DFT results

* TiWSi<sub>2</sub> (space group Pmc2<sub>1</sub>), [001] axis strained uniaxially by -2%: rSCAN density of states within about 0.2 eV of the Fermi level 0.633 states/eV per atom
* TaGe (space group F-43m): rev-vdW-DF2 density of states within about 0.2 eV of the Fermi level 0.820 states/eV per atom, mean Fermi velocity 3.777 10⁵ m/s, elastic constant C11 99.53 GPa, elastic constant C12 86.11 GPa, elastic constant C44 -12.74 GPa
* rock-salt CdTe (space group Fm-3m): r2SCAN+D4 density of states within about 0.2 eV of the Fermi level 0.337 states/eV per atom, mean Fermi velocity 5.178 10⁵ m/s
* PdBi (space group P6<sub>3</sub>/mmc): DFT-PBEsol density of states within about 0.2 eV of the Fermi level 0.489 states/eV per atom, mean Fermi velocity 8.254 10⁵ m/s
* Al<sub>4</sub>Cu<sub>2</sub>NiAg (space group Pmmm): DFT-PBE density of states within about 0.2 eV of the Fermi level 0.224 states/eV per atom
* Os<sub>2</sub>ThSi<sub>2</sub> (space group I4/mmm), [001] axis strained uniaxially by -1.5%: DFT-r2SCAN density of states within about 0.2 eV of the Fermi level 0.454 states/eV per atom, energy relative to the unstrained cell 2.793 meV/atom, uniaxial stress, positive in tension -3.679 GPa
* WTa<sub>2</sub>CN<sub>2</sub> (space group Pm), [001] axis strained uniaxially by +2.4%: optB88-vdW density of states within about 0.2 eV of the Fermi level 0.148 states/eV per atom
* GeSb<sub>2</sub>Se<sub>4</sub> (space group R-3m), under +2.25% shear between [11-20] and [0001]: DFT-PBEsol (remark: doubtful) density of states within about 0.2 eV of the Fermi level 0.347 states/eV per atom
* GeTaCSn (space group Pmm2), keeping the GePbCSn lattice: DFT-PBE density of states within about 0.2 eV of the Fermi level 0.970 states/eV per atom, mean Fermi velocity 2.624 10⁵ m/s
* Zr<sub>2</sub>Hf<sub>3</sub>N<sub>5</sub> (space group Immm), -2% biaxial strain parallel to (100): DFT-PBE density of states within about 0.2 eV of the Fermi level 0.290 states/eV per atom, energy relative to the unstrained cell 15.89 meV/atom, mean in-plane stress, positive in tension -11.12 GPa
* HfSi<sub>2</sub>C<sub>2</sub>Sn (space group P3m1): PW91+SOC density of states within about 0.2 eV of the Fermi level 0.362 states/eV per atom
* hcp Cu (space group P63/mmc): DFT-PBE density of states within about 0.2 eV of the Fermi level 0.335 states/eV per atom, mean Fermi velocity 9.838 10⁵ m/s
* ReWO<sub>6</sub> (space group P4/mmm): DFT-PBEsol density of states within about 0.2 eV of the Fermi level 0.170 states/eV per atom
* rock-salt ytterbium monotelluride: DFT-r2SCAN density of states within about 0.2 eV of the Fermi level 0.602 states/eV per atom, mean Fermi velocity 1.246 10⁵ m/s
* Al<sub>2</sub>NiRu (space group Fm-3m): DFT-PBE density of states within about 0.2 eV of the Fermi level 0.415 states/eV per atom, mean Fermi velocity 4.370 10⁵ m/s, shear modulus (Hill average) 85.44 GPa, Young's modulus (Hill average) 221.6 GPa, elastic constant C11 255.3 GPa, elastic constant C12 144.8 GPa
* CaLa2HfZn4 (space group R-3m): DFT-PBEsol density of states within about 0.2 eV of the Fermi level 0.959 states/eV per atom